{"compound": "Au3Rb3Sb2", "space_group": "R-3m", "method": "r²SCAN+rVV10", "Rb root mean square displacement (1D RMSD) at 298 K [angstrom]": 0.178, "Au root mean square displacement (1D RMSD) at 298 K [angstrom]": 0.191, "Sb root mean square displacement (1D RMSD) at 298 K [angstrom]": 0.147}
{"compound": "Ti4La2O11", "space_group": "C2/c", "method": "r2SCAN", "La root mean square displacement (1D RMSD) at 298 K [angstrom]": 0.075, "Ti root mean square displacement (1D RMSD) at 298 K [angstrom]": 0.071, "O root mean square displacement (1D RMSD) at 298 K [angstrom]": 0.085}
{"compound": "MoDyB4", "space_group": "Pbam", "method": "r2SCAN", "Dy root mean square displacement (1D RMSD) at 298 K [angstrom]": 0.052, "Mo root mean square displacement (1D RMSD) at 298 K [angstrom]": 0.043, "B root mean square displacement (1D RMSD) at 298 K [angstrom]": 0.060}
{"compound": "ordered SrTe0.8Se0.2", "space_group": "I4/mmm", "method": "r²SCAN+rVV10", "Sr root mean square displacement (1D RMSD) at 298 K [angstrom]": 0.108, "Te root mean square displacement (1D RMSD) at 298 K [angstrom]": 0.102, "Se root mean square displacement (1D RMSD) at 298 K [angstrom]": 0.111}
{"compound": "ordered Zr0.75Ti0.25S2", "space_group": "R-3m", "method": "r²SCAN+rVV10", "Zr root mean square displacement (1D RMSD) at 298 K [angstrom]": 0.117, "Ti root mean square displacement (1D RMSD) at 298 K [angstrom]": 0.115, "S root mean square displacement (1D RMSD) at 298 K [angstrom]": 0.102}
{"compound": "Cd2SnGeAs4", "space_group": "I-4", "method": "r²SCAN+rVV10", "Cd root mean square displacement (1D RMSD) at 298 K [angstrom]": 0.132, "Sn root mean square displacement (1D RMSD) at 298 K [angstrom]": 0.104, "Ge root mean square displacement (1D RMSD) at 298 K [angstrom]": 0.099, "As root mean square displacement (1D RMSD) at 298 K [angstrom]": 0.106}
{"compound": "AlLiSi", "space_group": "F-43m", "method": "r2SCAN", "Li root mean square displacement (1D RMSD) at 298 K [angstrom]": 0.117, "Al root mean square displacement (1D RMSD) at 298 K [angstrom]": 0.082, "Si root mean square displacement (1D RMSD) at 298 K [angstrom]": 0.078}
{"compound": "C7H2NBr2Cl", "space_group": "P21/m", "method": "r²SCAN+rVV10", "C root mean square displacement (1D RMSD) at 298 K [angstrom]": 0.156, "H root mean square displacement (1D RMSD) at 298 K [angstrom]": 0.213, "N root mean square displacement (1D RMSD) at 298 K [angstrom]": 0.198, "Br root mean square displacement (1D RMSD) at 298 K [angstrom]": 0.177, "Cl root mean square displacement (1D RMSD) at 298 K [angstrom]": 0.174}
{"compound": "Ca3Ta2O8", "space_group": "C2/c", "method": "r2SCAN", "Ca root mean square displacement (1D RMSD) at 298 K [angstrom]": 0.091, "Ta root mean square displacement (1D RMSD) at 298 K [angstrom]": 0.069, "O root mean square displacement (1D RMSD) at 298 K [angstrom]": 0.100}
{"compound": "Ni2MgP", "space_group": "Pnma", "method": "r2SCAN", "Mg root mean square displacement (1D RMSD) at 298 K [angstrom]": 0.089, "Ni root mean square displacement (1D RMSD) at 298 K [angstrom]": 0.079, "P root mean square displacement (1D RMSD) at 298 K [angstrom]": 0.068}
{"compound": "HfNCl", "space_group": "R-3m", "method": "r²SCAN+rVV10", "Hf root mean square displacement (1D RMSD) at 298 K [angstrom]": 0.065, "N root mean square displacement (1D RMSD) at 298 K [angstrom]": 0.072, "Cl root mean square displacement (1D RMSD) at 298 K [angstrom]": 0.091}
{"compound": "Zr2CN", "space_group": "P4/mmm", "method": "r2SCAN", "Zr root mean square displacement (1D RMSD) at 298 K [angstrom]": 0.053, "C root mean square displacement (1D RMSD) at 298 K [angstrom]": 0.060, "N root mean square displacement (1D RMSD) at 298 K [angstrom]": 0.062}
{"compound": "CaPt3P", "space_group": "P4/nmm", "method": "r2SCAN", "Ca root mean square displacement (1D RMSD) at 298 K [angstrom]": 0.104, "Pt root mean square displacement (1D RMSD) at 298 K [angstrom]": 0.087, "P root mean square displacement (1D RMSD) at 298 K [angstrom]": 0.073}
{"compound": "Al4BaO7", "space_group": "Pmn21", "method": "r2SCAN", "Ba root mean square displacement (1D RMSD) at 298 K [angstrom]": 0.117, "Al root mean square displacement (1D RMSD) at 298 K [angstrom]": 0.075, "O root mean square displacement (1D RMSD) at 298 K [angstrom]": 0.098}
{"compound": "La2OSeF2", "space_group": "R-3m", "method": "r2SCAN", "La root mean square displacement (1D RMSD) at 298 K [angstrom]": 0.073, "O root mean square displacement (1D RMSD) at 298 K [angstrom]": 0.090, "Se root mean square displacement (1D RMSD) at 298 K [angstrom]": 0.086, "F root mean square displacement (1D RMSD) at 298 K [angstrom]": 0.104}
{"compound": "cadmium pyroborate", "space_group": "P-1", "method": "r2SCAN", "Cd root mean square displacement (1D RMSD) at 298 K [angstrom]": 0.094, "B root mean square displacement (1D RMSD) at 298 K [angstrom]": 0.090, "O root mean square displacement (1D RMSD) at 298 K [angstrom]": 0.108}